Computed values

LDA predicts that Na2Li2SnO4 (No. 12) (+3% uniaxial strain along [100]) has a theoretical smallest valence-to-conduction band gap at the same k-point of 2.094 eV.
SevenNet-0 (machine-learned potential) predicts that RuNiIr (No. 107) has an atomic volume of 13 Å³/atom.
vdW-DF-cx gives Mn4S3Te (No. 8) (on the lattice of Cd4S3Te) a net magnetic moment μ of 2.5 μB per atom.
r²SCAN predicts that Cs2RbTlPd2S4 (No. 8) has a heat of formation of -0.9 eV/atom.
r²SCAN+D3(BJ)-ATM gives lanthanum zinc titanate (La2ZnTiO6) (No. 148) a low-frequency dielectric constant of 61. Experiment gives La(Zn0.5Ti0.5)O3 (alloy, P21/c) a static permittivity of 34 (ceramic, at microwave frequency).
HISS predicts that CaNi3ZnAl (P2/m) has a lowest zone-center optical phonon frequency (negative if imaginary) of 105.6 cm-1.
HSE gives Ga2Al2BP5 (R3m) a heat of formation of -0.4 eV/atom.
PET-OMAD-S (machine-learned potential) predicts that Y2ZnSb (Amm2) has a lowest zone-center optical phonon frequency (negative if imaginary) of 71.58 cm-1.
MACE-MPA-0 (machine-learned potential) gives WMoRh2 (Pmm2) a lowest zone-center optical phonon frequency (negative if imaginary) of 91.13 cm-1.
r²SCAN predicts that Cd5SSe3Te (No. 160) (at 4 GPa) has a lowest zone-center optical phonon frequency (negative if imaginary) of 16.01 cm-1.
r²SCAN gives Cd2STe (No. 115) (+3.6% uniaxial strain along [100], other dimensions held) an E_strained − E_unstrained of 8.076 meV atom⁻¹ and a uniaxial stress (tension positive) of 2.585 GPa.
PET-OMAD-S+D3(BJ) (machine-learned potential) gives GaAl4N5 (R3m) a Hill shear modulus of 112.0 GPa, an aggregate Young's modulus Y (VRH) of 282.9 GPa, an elastic stiffness coefficient c11 of 383.4 GPa, an elastic stiffness coefficient c12 of 124.8 GPa, an elastic stiffness coefficient c13 of 90.59 GPa and an elastic stiffness coefficient c33 of 414.7 GPa.
GLLB-SC gives Cd3Zn2Se3STe (No. 8) (+2% uniaxial strain along [010], other dimensions held) a theoretical E_gap of 1.1 eV.
r²SCAN predicts that L12 Pt3Cd (-1.6% biaxial strain in the (001) plane) (remark: without LO-TO splitting) has a highest optical phonon frequency at Γ of 194 cm-1.
r²SCAN predicts that In2Al3As2Sb3 (No. 160) has an atomic volume of 29 Å³/atom.
r²SCAN+SOC predicts that Si4GeSn3 (No. 160) (-1% biaxial strain in the (0001) plane) has a density of states N(E) averaged over approximately E_F ± 0.2 eV of 0.177 states/eV per atom.
PET-OMat-S (machine-learned potential) gives B20 MnSi (P213) a lowest zone-center optical phonon frequency (negative if imaginary) of 194.8 cm-1.
r²SCAN gives Hf4Cr (I4/m) a lowest zone-center optical phonon frequency (negative if imaginary) of 36.25 cm-1.
HSE predicts that InAl3P2As2 (No. 160) (at 2 GPa) has a theoretical smallest valence-to-conduction band gap at the same k-point of 2.636 eV.
HSE predicts that TaVPt6 (No. 65) has a net magnetic moment μ of 0.2 μB per atom.
WC gives Sc2Hf3N4 (No. 164) an atomic volume of 13 Å³/atom.
LDA gives Y3GeTeSe (No. 5) (remark: doubtful: it includes the strain energy of another functional's geometry) an alloy formation enthalpy from the Immm parent compounds Y3GeTe2 and Y3GeSe2 of 20.04 meV atom⁻¹.
vdW-DF3-opt2 gives ZrAuCl6 (No. 2) (-3% biaxial strain in the (010) plane) an atomic volume of 24 Å³/atom.
GGA-PBEsol gives SrSnN2 (No. 122) a hole effective mass (harmonic mean over directions) of 0.599 m0 and a highest phonon frequency at q = 0 for the cell used in the calculation of 652.5 cm-1.